{"formula": "clean C54-TiSi2(001) slab", "case": "surface Ti atom (bonded to 8 Si, and to C of the adsorbate; level with the adsorbate-free surface's top heavy atom) beside reacted SiMe3F (split into C3H9Si (on Si and Ti) and F (on Ti)), coverage 0.64 × 10¹⁴ cm⁻²", "xc": "RPBE ΔSCF on r²SCAN+rVV10 geometries", "remark": "its lab check passed, but had no case like this; the thin slab distorts; the surface is metastable, as it has a lower form; other products may be lower", "core-level Ti 2p3/2 binding-energy shift (relative to the substrate's own line) [eV]": 0.51}
{"formula": "clean anatase-TiO2(101) slab", "case": "surface Ti atom (bonded to 5 O, and to F of the adsorbate; 0.9 Å below the adsorbate-free surface's top heavy atom; one of 2 alike) beside reacted hexafluorobutadiene (rearranged), coverage 0.86 × 10¹⁴ cm⁻²", "xc": "HSE06 ΔSCF on r²SCAN+rVV10 geometries", "remark": "its lab check passed, but had no case like this; other products may be lower; less sure for a transition metal in a compound", "core-level Ti 2p3/2 binding-energy shift (relative to the substrate's own line) [eV]": -0.18}